formula; space group; method; theoretical excess of the optical onset over the energy gap [eV]; photon energy at which the direct absorption coefficient reaches 10 μm⁻¹ [eV]; direct contribution to the absorption coefficient at 589 nm [per μm]; theoretical maximum power conversion efficiency of a 0.5 μm thick solar cell from direct absorption [%]
triclinic Cl8 Cu2 Na1 Zr1; P-1; r²SCAN+rVV10 shifted to the HSE06 gap; 0.08; 1.08; 0.38; 20.5